Simulation summary

Q: What does Boltzmann equation in PET-OMat, on a structure that the potential relaxed and DFT didn't give for GdVO4 [I41/amd] (temperature: 300)?
A: The average fractional linewidth Γ/ω at room temperature from the phonon BTE with an ML potential is 2.20 %, the κC/(κP + κC) at room temperature (phonon BTE, ML potential) is 4.85 %, the proportion of heat-carrying phonon scattering due to 4-phonon interactions at room temperature (Peierls-Boltzmann equation, machine-learning force field) is 6.6 % and the MFP below which phonons contribute 50% of κ_lat at room temperature (ML potential, BTE) is 31.5 nm.

Q: What does r²SCAN give for Rh6Mg5Ge [No. 71]?
A: The G-modulus is 77 GPa and the Young's modulus is 194 GPa.